Simulation summary

formula	symmetry	functional	bulk modulus [GPa]
MoNi2Al	P4/mmm	MACE-MPA-0 (machine-learned potential)	208
ordered Ta1.5Nb1.5In	I4mm	GGA-PBEsol	163
TaWMo4RuIr	Pmm2	PET-OMat-S (machine-learned potential)	254
Y5TaNbO12	C2	MACE-MPA-0 (machine-learned potential)	145
Zr3VS8	R-3m	rVV10	38
MgCoNi2N	P4/mmm	GGA-PBEsol	194
Sc6CuAuAl4	I4/mmm	GGA-PBEsol	89
HfPt2S2Se4	C2/m	SevenNet-l3i5+D3(BJ) (machine-learned potential)	50
Ag2Cu2Al	P3m1	PET-MAD-S 1.6 (machine-learned potential)	107
Ta7In	Cmmm	PET-MAD-S 1.6 (machine-learned potential)	153
Ti3Cu2O	P4_132	GGA-PBEsol	177
Sc2GeTe	R3m	GGA-PBEsol	73
K2RbAg3O6	P2/m	SevenNet-l3i5 (machine-learned potential)	39
Sr2Y2O5	C2/m	r²SCAN	117
Sc6PtSe2	P-62m	GGA-PBEsol	88
Y2Co2Zn	Immm	PET-OMat-S (machine-learned potential)	87
LaAu2ZnGa2	P-3m1	GGA-PBEsol	97
AuAg4Sn	Amm2	GGA-PBEsol	110
CdZn3S3Te	Cm	Stillinger-Weber (force field)	81
Ga3Al3Sb2PAs3	Cm	GGA-PBEsol	66
MnFe5CoNi5	P4mm	SevenNet-0 (machine-learned potential)	160
Y2Pt6Si	R-3m	PET-MAD-S 1.6 (machine-learned potential)	158
BaMg6AgAu3	Amm2	PET-OMAD-S (machine-learned potential)	55
Ti7Co6	R-3m	MACE-MPA-0 (machine-learned potential)	149
Rh3NiGa2	P4/mmm	GGA-PBEsol	224
Sn2GeSe4	C2/m	r²SCAN	47
TaNbPd	P4/nmm	MACE-MPA-0 (machine-learned potential)	198
BaIn2Ir4Sn4	I-42m	MACE-MPA-0 (machine-learned potential)	110
HfZrCoNi	Amm2	GGA-PBEsol	161
Ti2Co2In	P4/mbm	GGA-PBEsol	161
Ca3Zn2Cd2	Immm	GGA-PBEsol	37
Mg2AgInS4	Cm	r²SCAN	56